DFT results

ωB97X-D3(BJ) predicts that the activated complex of the gas-phase ligand exchange Ir(CH2CHCH2)(CO)3 + SiH3N(CH3)2 → Ir(N(CH3)2)(CO)3 + SiH3CH2CHCH2 (on the singlet potential energy surface) has an imaginary frequency ν‡ (absolute value) of 265 1/cm and a total Hirshfeld charge of the reactant 1 fragment of 0.04 e.
RPBE on r2SCAN geometries predicts that amorphous Ta75Si25 with one added La atom (relaxed from the largest voids, site-averaged) (remark: not checked against measurements; a learned potential made the glass) has an E_sol vs. bulk La of 2.99 eV.
DFT-HSE06 gives Sc on Hf's site next to Zr on Hf's site in HfO2 in Pca21 (charge 0, spin 1/2, about C1 symmetry, nucleus: Sc with 7 O at 2.11 to 2.30 Å, part of the defect, 2.16 Å from the atom with the most spin) (remark: the electron may be partly the host's own) a Voronoi atomic spin population ρ of -0.010 electrons, a s-projected spin magnetization within the atom's PAW sphere of -0.001 electrons, an atomic p spin population ρp (PAW sphere) of -0.002 electrons and a d-projected spin magnetization within the atom's PAW sphere of -0.010 electrons.
rev-vdW-DF2 predicts that the reaction HCHO* → HCO* + H* on Mo(110) precovered with 1.7 C6H6 per nm² (1.75 nm² cell) (remark: this method missed its lab check on clean surfaces' barriers) has an activation energy from the adsorbed reactant of 0.39 eV and a reverse activation barrier from the separately adsorbed products of 0.88 eV.